First-principles data

ωB97M-V//ωB97X-D3(BJ) gives the gas-phase dissociative ionization e⁻ + ZnMe(NMe2) → Zn(NMe2) + CH3⁺ + 2 e⁻ (remark: not checked against measurements) a thermodynamic threshold energy at 0 K of 13.01 eV.
B2GP-PLYP-D3(BJ)//ωB97X-D3(BJ) predicts that the process e⁻ + GaCl2(OCH2CF3) → GaCl2⁻ + OCH2CF3 (DEA, gas phase) (remark: not checked against measurements) has a thermodynamic threshold energy at 0 K of 0.83 eV.
PBE0-D3(BJ)//ωB97X-D3(BJ) predicts that the gas-phase dissociative electron attachment e⁻ + ZnEt(iPr) → ZnEt⁻ + iPr (remark: not checked against measurements) has a thermodynamic threshold energy at 0 K of 1.72 eV.
r2SCAN-D4//ωB97X-D3(BJ) gives the gas-phase dissociative ionization e⁻ + TaF5(NMe3) → TaF4(NMe3)⁺ + F + 2 e⁻ (remark: not checked against measurements) a thermodynamic threshold energy at 0 K of 12.35 eV.
PBE0-D3(BJ)//ωB97X-D3(BJ) predicts that the reaction SnF(OH)3(g) + e⁻ → SnF(OH)2(g) + OH⁺(g) + 2e⁻ (remark: not checked against measurements) has a thermodynamic threshold energy at 0 K of 16.49 eV.
B2GP-PLYP-D3(BJ)//ωB97X-D3(BJ) predicts that the polar dissociation of an isolated HfF3(NH2) molecule to HfF3⁺ and NH2⁻ by electron impact (remark: not checked against measurements) has a thermodynamic threshold energy at 0 K of 12.04 eV.
r2SCAN-D4//ωB97X-D3(BJ) predicts that the gas-phase dissociative ionization e⁻ + Nb(NEt2)3 → Nb(NEt2)2⁺ (rearranged) + NEt2 + 2 e⁻ (remark: not checked against measurements) has a thermodynamic threshold energy at 0 K of 8.42 eV.
ωB97M-V//ωB97X-D3(BJ) gives the gas-phase dissociative electron attachment e⁻ + C6F12O → (CF3)2CFCO + C2F5⁻ (parent molecule: perfluoro(2-methyl-3-pentanone)) (remark: not checked against measurements) a thermodynamic threshold energy at 0 K of 1.40 eV.